Calculated properties

According to r²SCAN, Cd substituting for Na in Na2RuF6 (space group P-31m) (1 in 6) has a density of states within about 0.4 eV of the Fermi level of 0.240 states/eV per atom, a spin polarisation near the Fermi level of -99.97 %, a net spin moment of the cell of 5 μB and a largest spin moment on one atom of 1.124 μB.
At the LDA level, P at the Te position in BaLaTe2 (space group R-3m, No. 166) (1 out of 14) shows a density of states within about 0.4 eV of the Fermi level of 0.472 states/eV per atom.